First-principles data

SnSrF₆ [R3̄m] by DFT (r2SCAN) (remark: doubtful) → direction-averaged hole mass m_h (harmonic mean) 2.718 m_0
GaAlSe₅ [I4̄] by LDA+SOC (remark: doubtful) → direction-averaged hole mass m_h (harmonic mean) 0.516 m_0
Ga₂Au₂SeS₃ [Cm] by TASK → direction-averaged hole mass m_h (harmonic mean) 0.582 m_0
Ca3Al2O6 [I4/mmm] by DFT (LDA) → direction-averaged hole mass m_h (harmonic mean) 1.011 m_0
InAlSe3 [Cc] by DFT-PBEsol → direction-averaged hole mass m_h (harmonic mean) 0.344 m_0, VRH shear modulus G 16.20 GPa, VRH-averaged elastic modulus E 40.87 GPa, ω_max(Γ) of the simulation cell 388.7 1/cm, Poisson's ratio (Hill) 0.261, isotropic aggregate V_P 3.251 km/s
Ga₃AlSb₃As [Pm] by hybrid DFT (HSE06) → direction-averaged hole mass m_h (harmonic mean) 0.129 m_0
ZnHgCdTe₃ [Pmm2] by DFT-PBEsol (remark: doubtful: the gap is so narrow that the bands may be inverted) → direction-averaged hole mass m_h (harmonic mean) 0.060 m_0
TeSe₃O₈ [C2] by r2SCAN+D3(BJ)-ATM → direction-averaged hole mass m_h (harmonic mean) 2.457 m_0